{"compound": "(114)-oriented tetragonal BaAu2Ga2 surface", "space_group": "I4/mmm", "method": "r²SCAN+rVV10", "specific surface energy [J/m2]": 0.9}
{"compound": "Gd2TiO5", "space_group": "Pnma", "method": "r2SCAN", "calculated density [g/cc]": 6.60, "energy above the lowest-energy combination of other phases [meV/atom]": -33, "E_coh [eV atom⁻¹]": 7.03}
{"compound": "rhombohedral Rb2BaFeCrO8", "space_group": "R3m", "method": "r²SCAN+U", "largest atom-resolved magnetic moment [Bohr magnetons]": 1.43, "saturation magnetisation μ_0M_s [T]": 0.00, "energetic preference for ferromagnetism over the lowest-lying alternative ordering [meV per magnetic atom]": -1}
{"compound": "AcZnAsO", "space_group": "P4/nmm", "method": "HSE06", "ΔEf [eV atom⁻¹]": -2.0}
{"compound": "Na2TaNbO4", "space_group": "P-6m2", "method": "r2SCAN", "ΔEf [eV atom⁻¹]": -2.5}
{"compound": "K4Bi2O", "space_group": "I4/mmm", "method": "r²SCAN, for the best-conducting or the mean polarisation", "first plasmon energy Ep (best-conducting or mean polarisation) [eV]": 3.68}
{"compound": "Sr4GeSiB4O14", "space_group": "P1", "method": "G0W0 from r²SCAN (with r²SCAN's spin-orbit coupling added)", "theoretical direct bandgap Eg,dir (G0W0 with SOC) [eV]": 7.83, "theoretical energy difference between the lowest direct and fundamental quasiparticle gaps (G₀W₀ including spin–orbit coupling) [eV]": 0.04}
{"compound": "tetragonal Pd3Au2Cd", "space_group": "P4/nmm", "method": "r2SCAN", "phonon-limited resistivity at 300 K along the most conductive direction (r2SCAN) [micro-ohm cm]": 5.00}
{"compound": "tetragonal Cu2MgTiS4", "space_group": "I-4", "method": "r2SCAN", "average volume per atom [Å³ per atom]": 20}
{"compound": "monoclinic Nb3V3O8", "space_group": "Cm", "method": "r²SCAN+DMFT at 600 K with no U on the anions", "remark": "as a metal, which may be false", "ratio of DMFT to DFT optical spectral weight up to 0.5 eV [%]": 21, "visible light transmittance of a 10 nm metal film (DMFT) [%]": 54, "DMFT solar absorptance of a flat metal surface [%]": 72, "absorption coefficient at a wavelength of 633 nm from dynamical mean-field theory [per μm]": 19.6, "reflectance at a wavelength of 633 nm from dynamical mean-field theory [%]": 28, "paramagnetic band gap in the DMFT optical calculation [eV]": 0.0}
{"compound": "monoclinic TlPbMn2SeBr5", "space_group": "P21/m", "method": "r²SCAN+U+rVV10", "ΔEf [eV atom⁻¹]": -1.1}
{"compound": "monoclinic PtVB5As2P4O26", "space_group": "P2", "system": "temperature: 300", "method": "r2SCAN", "c-axis phonon thermal conductivity κph at T = 300 K (Boltzmann transport equation, r²SCAN meta-GGA) [W m⁻¹ K⁻¹]": 14.22}